Calculated properties

Crystal; Space group; Case; Functional; Remark; Principal value of A(⁶⁹Ga) closest to zero [MHz]; Gallium-69 hyperfine parameter along the principal axis of second-strongest coupling [MHz]; Largest-magnitude principal value of the ⁶⁹Ga hyperfine tensor [MHz]
beta-Ga₂O₃; No. 12; Be–Sn complex (Be_Ga–Sn_Ga), charge +1, spin 1/2, on the Ga site with 4 O at a mean 1.84 Å and the Ga site with 6 O at a mean 2.00 Å, about Cs symmetry, nucleus: Ga with 6 O at 1.94 to 2.09 Å, 4.18 Å from the atom with the most spin, mean of 2 alike; DFT-HSE06; the isotropic part lacks core polarization; -2.82; -3.41; -3.57
wurtzite GaN; P63mc; Mn on Ga's site next to a vacancy of Ga, charge 0, spin 5/2, about Cs symmetry, nucleus: Ga with 4 N at 1.93 to 1.95 Å, 3.16 Å from the atom with the most spin, mean of 2 alike; DFT-HSE06; "may be spin-contaminated; the isotropic part lacks core polarization"; 26.8; 27.0; 30.9